Computed values

According to DFT (PBEsol), GaAl6NAs6 (space group Cm, #8) (remark: doubtful: the gap is so narrow that the bands may be inverted) has a CBM effective mass of 0.10 m₀.

At the DFT-LDA level, C8H4As2 (space group P2_1/c, #14) (remark: doubtful) shows a CBM effective mass of 1.76 m₀.

According to DFT-LDA, InSbSSe2 (space group P3m1, #156) (+1% uniaxial strain along [11-20], other dimensions held) has a CBM effective mass of 0.19 m₀.

According to DFT (PBEsol), RbHg2ScTe4 (space group I222, #23) (+0.75% shear strain between [010] and [100]) has a CBM effective mass of 0.48 m₀.

At the WC level, Cd5SeTe4 (space group I-4, #82) shows a CBM effective mass of 0.05 m₀.

According to TASK, ZnTe (space group P-3m1) has a CBM effective mass of 0.20 m₀. In the lab, ZnTe (phase not stated) shows an electron mass of 0.122 m_e (3.5 K, cyclotron resonance).

At the HSE06+D3(BJ) level, C7H3ClN2O2 (space group P-1) (at 3 GPa) shows a CBM effective mass of 4.31 m₀.

At the DFT-LDA level, In2SeS (space group R3m, #160) shows a CBM effective mass of 0.08 m₀.

At the r2SCAN meta-GGA level, CuInC4N4 (space group P-43m, #215) shows a CBM effective mass of 2.11 m₀.

According to LAK, Al3GaNPAs2 (space group Cm, #8) has a CBM effective mass of 0.23 m₀.

At the r2SCAN meta-GGA level, Sn3Si2GeN8 (space group Cm, #8) (at 2.5 GPa) shows a CBM effective mass of 0.26 m₀.

According to DFT-LDA, Zn3AsCl3 (space group Pm) has a CBM effective mass of 0.20 m₀.

According to rVV10, C18H10Cl2O2S2 (space group P-1, #2) (-1.5% uniaxial strain along [100]) (remark: doubtful) has a CBM effective mass of 5.91 m₀.

According to DFT (PBEsol), K3TeO3F3 (space group R3, #146) (+3% biaxial strain in the (0001) plane) has a CBM effective mass of 0.77 m₀.

According to r²SCAN+D3(BJ), LiCuBi2O2S2 (space group P-4m2, #115) has a CBM effective mass of 0.33 m₀.

According to AK13, CuGe2O5 (space group P-1, #2) has a CBM effective mass of 1.91 m₀.

According to HSE06 hybrid DFT, Rb2TlAs (space group Amm2) (remark: doubtful) has a CBM effective mass of 0.43 m₀.

According to HSE06 hybrid DFT, HgCd2SSe2 (space group Cm, #8) has a CBM effective mass of 0.09 m₀.

At the DFT (PBEsol) level, CaZnO2 (space group Pmmn, #59) shows a CBM effective mass of 0.31 m₀.

According to HSE06 hybrid DFT, Nb2Co2SiGe (space group P-4m2) (-2.4% uniaxial strain along [001]) (remark: doubtful) has a CBM effective mass of 0.23 m₀.

At the DFT (PBEsol) level, B7N4P3 (space group I-4m2, #119) (+3% uniaxial strain along [100], other dimensions held) shows a CBM effective mass of 0.32 m₀.

According to DFT (PBEsol), sodium bismuth titanate (space group P4mm, #99) (remark: doubtful) has a CBM effective mass of 0.86 m₀.

At the r2SCAN meta-GGA level, chalcopyrite CuBSe2 (at 12 GPa) shows a CBM effective mass of 0.40 m₀.

According to HISS, cubic barium zirconate (space group Pm-3m, #221) (-2% biaxial strain in the (110) plane) has a CBM effective mass of 0.47 m₀.